Calculated properties

When C14 Al2Hf is calculated with GGA-PBEsol, the energy of formation is -0.45 eV/atom.